DFT results

- free-standing (-111) slab of monoclinic (P21/c) HfO2 with 5 cation layers, adsorbate: O as peroxide, atoms added per face per cell: 1, cell area: 44 Å²: LDA on r²SCAN+rVV10 geometries (remark: not checked against measurements) E_surf (mean of both faces, relative to the crystal and free O2 at 0 K) 1.33 J/m2, energy measured from the monoclinic (P21/c) bulk and a reservoir of free O2 at 0 K 361.8 meV per cation, peroxide formation energy per added O, referenced to the clean slab and O2 (negative = exothermic) -0.179 eV, vacuum-level difference ΔE_vac between the two sides (absolute value) 0.00 eV
- freestanding Hf0.5Zr0.5O2 membrane with (100) faces and 8 cation layers, derived from the tetragonal P42/nmc polymorph, indexed with a = 3.6 Å, b = 3.6 Å, c = 5.2 Å, alternating Hf/Zr layers, coverage of 2 H2O per 37 Å² surface cell on each side: one-shot HSE06 on r²SCAN+rVV10 orbitals and geometries (remark: the same calculation in r2SCAN+rVV10 missed its lab check) E_surf (mean of both faces, relative to the crystal and free H2O at 0 K) 0.13 J/m2
- hexagonal pentatitanium trisilicide(0001) slab in P6_3/mcm, outer planes as cut: Ti2/Ti3Si3/Ti2/Ti3Si3 at depths of 0.0/1.3/2.6/3.8 Å: r²SCAN+rVV10//rev-vdW-DF2 (remark: not checked against measurements) E_surf (at mid-range chemical potentials) 2.31 J/m2
- free-standing (01-11) film of 6 cation layers cut from hexagonal (P-3m1) La2O3, indexed on a 3.9 × 3.9 × 6.1 Å cell, 2×1 cell, with 1 × (O replaced by 2 F) on each face per 55 Å² cell: one-shot HSE06 on r²SCAN+rVV10 orbitals and geometries (remark: not checked against measurements) E_surf (mean of both faces, relative to the crystal and free HF and H2O at 0 K) -0.25 J/m2, energy relative to the bulk hexagonal (P-3m1) phase and free HF and H2O at 0 K -70.9 meV per cation, formation energy of the F-substituted slab from the clean slab and HF with loss of H2O, per O replaced by 2 F (negative if favourable) -3.152 eV, ΔIP vs. bare film (bulk VBM reference, mean of both surfaces) 0.69 eV
- a free-standing (001) film of 8 cation layers cut from monoclinic (P21/c) ZrO2, with 2 × (O replaced by 2 F) on each face per 27 Å² cell: LDA on r²SCAN+rVV10 geometries (remark: not checked against measurements) E_surf (mean of both faces, relative to the crystal and free HF and H2O at 0 K) -1.04 J/m2, excess energy over the bulk monoclinic (P21/c) polymorph and free HF and H2O molecules at 0 K -218.0 meV per cation, formation energy of the F-substituted slab from the clean slab and HF with loss of H2O, per O replaced by 2 F (negative if favourable) -2.419 eV, vacuum-level difference ΔE_vac between the two sides (absolute value) 0.00 eV
- unsupported (112) thin film of I41/amd anatase TiO2 with a thickness of 6 metal-atom layers, 1 × 3 O removed and 1 × 2 N added per 29 Å² of each surface: HSE06 on r²SCAN+rVV10 geometries (remark: not checked against measurements) E_surf (mean of both faces, relative to the crystal and free NH3 and H2O at 0 K) 3.62 J/m2, ΔE per 3 O → 2 N substitution (vs. bare film, NH3 in, H2O out, negative if favorable) 5.003 eV, vacuum-level difference ΔE_vac between the two sides (absolute value) 0.00 eV, ΔIP vs. bare film (bulk VBM reference, mean of both surfaces) -1.16 eV
- free-standing (0001) film of 8 cation layers cut from layered hexagonal (P63/mmc) ZnO, Miller indices referred to a 3.4 × 3.4 × 4.4 Å cell, clean surface: r²SCAN on r²SCAN+rVV10 geometries (remark: not checked against measurements) E_surf (mean of both faces) 0.54 J/m2, energy referenced to the bulk hexagonal wurtzite (P63mc) crystal 203.1 meV per cation, energy of the crystal that it was cut from relative to the bulk wurtzite (P63mc) phase 118.4 meV per cation, vacuum-level difference ΔE_vac between the two sides (absolute value) 0.01 eV
- orthorhombic Rh2Si (rhodium silicide) in Pnma, (001) surface, outer planes as cut: Rh/Rh/Si/Rh at depths of 0.0/1.0/1.3/2.0 Å, axes: 5.5 × 3.9 × 7.4 Å: optB88-vdW//rev-vdW-DF2 (remark: not checked against measurements) E_surf (at mid-range chemical potentials) 2.67 J/m2
- cubic molybdenum(701) slab in Im-3m, vicinal to (100), no surface reconstruction: RPBE on rescaled PBEsol geometries (remark: not checked against measurements) E_surf 3.02 J/m2 [experiment: Mo (Im-3m): mean surface energy 1.96 J/m² (at melting point)]
- cubic IrAl intermetallic in Pm-3m, (111) surface, outer planes as cut: Ir/Al/Ir/Al at depths of 0.0/0.9/1.7/2.6 Å: optB88-vdW//rev-vdW-DF2 (remark: not checked against measurements) E_surf (at mid-range chemical potentials) 2.74 J/m2
- RhSi in Pnma, (100) surface, outer planes as cut: Rh2/Si/Si/Rh2 at depths of 0.0/1.0/1.8/2.8 Å, axes: 5.6 × 3.1 × 6.4 Å: optB88-vdW//rev-vdW-DF2 (remark: not checked against measurements) E_surf (at mid-range chemical potentials) 2.77 J/m2
- monoclinic CuAl intermetallic in C2/m, (100) surface, outer planes as cut: Al/Al/Cu/AlCu at depths of 0.0/0.3/0.5/1.5 Å, axes: 12.1 × 4.1 × 6.9 Å: optB88-vdW//rev-vdW-DF2 (remark: not checked against measurements) E_surf (at mid-range chemical potentials) 1.48 J/m2
- orthorhombic platinum monosilicide(101) slab in Pnma, outer planes as cut: Pt/Pt/Si/Si at depths of 0.0/0.1/0.2/0.9 Å, axes: 5.7 × 3.6 × 6.0 Å: RPBE//rev-vdW-DF2 (remark: not checked against measurements) E_surf 1.04 J/m2
- WSi2 in I4/mmm, (112) surface, outer planes as cut: W/Si/Si/W at depths of 0.0/0.7/1.3/2.0 Å, axes: 3.2 × 3.2 × 7.9 Å: r²SCAN+rVV10//rev-vdW-DF2 (remark: not checked against measurements) E_surf (at mid-range chemical potentials) 3.84 J/m2
- cubic aluminium(301) slab in Fm-3m, vicinal to (100), no surface reconstruction: LDA on rescaled PBEsol geometries (remark: not checked against measurements) E_surf 1.19 J/m2 [experiment: Al (Fm-3m): mean surface energy 1.1 J/m² (300 K, approximate)]
- free-standing GeO2 in the rutile structure (P42/mnm, (101) slab, thickness = 6 cation layers), 1 adsorbed NH3 per face in a 2×1 cell (46 Å²): r²SCAN on r²SCAN+rVV10 geometries (remark: not checked against measurements) E_surf (mean of both faces, relative to the crystal and free NH3 at 0 K) 1.19 J/m2, total energy minus the energies of bulk rutile (P42/mnm) and isolated NH3 at 0 K 287.2 meV per cation, total-energy change on adsorption per NH3 added to the pristine slab (negative if stabilizing) -1.733 eV